(11-20) BiPt2Lu2Sb surface in R3m, 9.2 Å film
functional: PBEsol
remark: doubtful
density of states N(E) averaged over approximately EF ± 0.2 eV: 0.130 states/eV per atom

(110) Cu3Co surface in Fm-3m, 6.1 Å film
functional: PBE
density of states N(E) averaged over approximately EF ± 0.2 eV: 0.965 states/eV per atom
spin polarization P close to the Fermi level: -71.92 %
largest single-site spin moment (m_max): 1.655 μB

(111) Ti2Ni surface in Fm-3m, 10.1 Å film
functional: PBEsol
density of states N(E) averaged over approximately EF ± 0.2 eV: 1.793 states/eV per atom

InAu, (110) thin film, about 8 Å thick, with Ni for the outermost Au
functional: PBE
remark: doubtful
density of states N(E) averaged over approximately EF ± 0.2 eV: 0.607 states/eV per atom